Relaxed structures from a DFT study of perovskite BaTiO3 with 1 Sc for Ti and 1 F for O in 8 formula units; lowest arrangement found, stress-free

They can include metastable forms, forms that only their symmetry keeps from distorting, and reference structures, such as a clean host or a free molecule. Many lattices were held, and may come from another functional. Learned potentials proposed many of the starting structures, and made any amorphous part.

A crystal, started in the perovskite structure (8 Ba, 1 F, 23 O, 1 Sc and 7 Ti atoms), loosely relaxed in PBEsol with the lattice free:
40
Lattice="7.9955 0.007 0.0036 0.0072 8.1051 -0.0006 0.0036 -0.0006 7.9648" pbc="T T T"
O 6.024 2.063 0.015
O 2.028 6.132 0.044
Ti 1.931 1.921 1.901
Ti 5.931 1.942 1.918
O 2.013 0.09 1.975
O 6.014 0.079 1.968
O 0.048 2.054 1.985
O 4.053 2.057 1.987
O 2.016 4.097 1.974
O 6.016 4.111 1.969
Ti 1.926 5.963 1.962
Ti 5.939 5.98 2.003
O 0.029 6.093 1.953
O 4.064 6.099 1.955
Ba 4.003 4.031 3.933
Ba 7.951 4.038 3.934
O 2.029 6.134 3.879
O 6.018 6.103 3.915
Ba 4.007 8.06 3.922
Ba 7.963 8.074 3.932
O 2.032 2.016 4.017
O 6.024 2.063 3.992
Ti 5.915 1.925 5.901
Ti 1.931 2.162 5.892
Sc 2.002 6.009 5.942
O 4.088 6.13 5.932
O 7.937 6.135 5.933
F 2.023 0.045 5.966
O 6.009 0.096 5.955
O 0.072 2.014 5.972
O 4.033 2.018 5.973
O 2.015 3.984 5.958
O 6.012 4.102 5.956
Ti 6.001 5.964 5.993
O 6.02 6.102 7.932
Ba 7.961 8.064 7.948
O 2.033 2.016 7.963
Ba 4.003 4.027 7.961
Ba 7.961 4.03 7.959
Ba 4.013 8.053 7.955

A crystal, started in the perovskite structure (Ba8ScTi7O23F), relaxed in PBEsol with the lattice free:
{"group": "Cm", "cell": {"a": 11.299, "b": 11.284, "c": 8.107, "beta": 90.26}, "sites": [["Ba", "2a", 0.0002, 0, 0.5062], ["Ba", "2a", 0.0003, 0, 0.003], ["Ba", "2a", 0.4941, 0, 0.5061], ["Ba", "2a", 0.4956, 0, 0.0049], ["Ba", "4b", 0.2466, 0.2469, 0.5062], ["Ba", "4b", 0.2472, 0.2475, 0.0036], ["F", "2a", 0.2522, 0.5, 0.0024], ["O", "2a", 0.2507, 0.5, 0.4897], ["O", "2a", 0.2515, 0, 0.491], ["O", "2a", 0.2518, 0, 0.9933], ["O", "4b", 0.001, 0.2499, 0.9951], ["O", "4b", 0.0012, 0.2496, 0.4873], ["O", "4b", 0.1219, 0.3694, 0.7484], ["O", "4b", 0.129, 0.1223, 0.7479], ["O", "4b", 0.1292, 0.1233, 0.2459], ["O", "4b", 0.1303, 0.3773, 0.2441], ["O", "4b", 0.3769, 0.1255, 0.7479], ["O", "4b", 0.3779, 0.375, 0.2441], ["O", "4b", 0.3786, 0.1261, 0.2461], ["O", "4b", 0.3812, 0.3714, 0.7477], ["Sc", "2a", 0.2493, 0.5, 0.7407], ["Ti", "2a", 0.2414, 0.5, 0.2669], ["Ti", "2a", 0.2418, 0, 0.2611], ["Ti", "2a", 0.2423, 0, 0.7628], ["Ti", "4b", 0.4906, 0.2509, 0.2609], ["Ti", "4b", 0.495, 0.2456, 0.7659]]}

A crystal, started in the perovskite structure (Ba8ScTi7O23F), relaxed in r2SCAN+rVV10 with the lattice free:
{"group": "Cm", "cell": {"a": 11.339, "b": 11.322, "c": 8.138, "beta": 90.27}, "sites": [["Ba", "2a", 0, 0, 0.0026], ["Ba", "2a", 0.0003, 0, 0.5058], ["Ba", "2a", 0.4944, 0, 0.5056], ["Ba", "2a", 0.4962, 0, 0.0045], ["Ba", "4b", 0.2467, 0.2469, 0.5058], ["Ba", "4b", 0.2473, 0.2479, 0.0033], ["F", "2a", 0.252, 0.5, 0.0027], ["O", "2a", 0.2506, 0.5, 0.4894], ["O", "2a", 0.2514, 0, 0.49], ["O", "2a", 0.2517, 0, 0.9928], ["O", "4b", 0.0009, 0.2499, 0.9946], ["O", "4b", 0.001, 0.2496, 0.4865], ["O", "4b", 0.1217, 0.3694, 0.7489], ["O", "4b", 0.1293, 0.122, 0.7481], ["O", "4b", 0.1294, 0.123, 0.246], ["O", "4b", 0.1306, 0.3777, 0.2446], ["O", "4b", 0.3771, 0.1258, 0.7482], ["O", "4b", 0.378, 0.3747, 0.2445], ["O", "4b", 0.3788, 0.1266, 0.2462], ["O", "4b", 0.3812, 0.3711, 0.7483], ["Sc", "2a", 0.2493, 0.5, 0.7406], ["Ti", "2a", 0.2411, 0.5, 0.2672], ["Ti", "2a", 0.2414, 0, 0.2611], ["Ti", "2a", 0.242, 0, 0.7634], ["Ti", "4b", 0.4902, 0.2509, 0.2611], ["Ti", "4b", 0.4948, 0.2454, 0.7662]]}

A crystal, started in the perovskite structure (Ba8ScTi7O23F), relaxed in LDA with the lattice free:
{"group": "Cm", "cell": {"a": 11.186, "b": 11.18, "c": 8.004, "beta": 90.15}, "sites": [["Ba", "2a", 0.0007, 0, 0.5051], ["Ba", "2a", 0.0007, 0, 0.0024], ["Ba", "2a", 0.495, 0, 0.5051], ["Ba", "2a", 0.4961, 0, 0.0037], ["Ba", "4b", 0.2474, 0.2471, 0.5052], ["Ba", "4b", 0.2478, 0.2476, 0.0029], ["F", "2a", 0.2516, 0.5, 0.0031], ["O", "2a", 0.2506, 0.5, 0.49], ["O", "2a", 0.2511, 0, 0.4932], ["O", "2a", 0.2513, 0, 0.995], ["O", "4b", 0.0007, 0.2498, 0.9967], ["O", "4b", 0.0008, 0.2497, 0.4896], ["O", "4b", 0.1216, 0.3697, 0.749], ["O", "4b", 0.1279, 0.1229, 0.7481], ["O", "4b", 0.1281, 0.1238, 0.2467], ["O", "4b", 0.129, 0.3768, 0.2443], ["O", "4b", 0.3759, 0.1251, 0.748], ["O", "4b", 0.3768, 0.3753, 0.2443], ["O", "4b", 0.3775, 0.1257, 0.2468], ["O", "4b", 0.3806, 0.3713, 0.7486], ["Sc", "2a", 0.2494, 0.5, 0.7415], ["Ti", "2a", 0.2434, 0.5, 0.2659], ["Ti", "2a", 0.2438, 0, 0.2592], ["Ti", "2a", 0.2442, 0, 0.7602], ["Ti", "4b", 0.4928, 0.2507, 0.2593], ["Ti", "4b", 0.4962, 0.2468, 0.7636]]}
